{"compound": "clean Mo(110) compared with amorphous HfO2 with an OH density of 6.7 nm⁻²", "system": "initial uptake of tetrakis(dimethylamido)hafnium after the inhibitor bis(dimethylamino)dimethylsilane (100 Pa; a layer with a one-molecule gap in each cell wherever it stays), p_precursor = 10 Pa", "method": "transition-state theory on optB88-vdW//r2SCAN+rVV10 (no better than guessing on published processes)", "remark": "r2SCAN+rVV10 missed its lab check on sticking probabilities; first steps on ideal surfaces, not a film's selectivity; one patch of a glass that a learned potential made; this approach missed its lab check on selectivity; uptake on HfO2 may be too high; uptake on Mo(110) may be too high", "log10 of the uptake rate on Mo(110) over that on HfO2 (150 °C)": -1.9, "log10 of the uptake rate on Mo(110) over that on HfO2 (250 °C)": -3.4, "log10 of the uptake rate on Mo(110) over that on HfO2 (350 °C)": -4.5}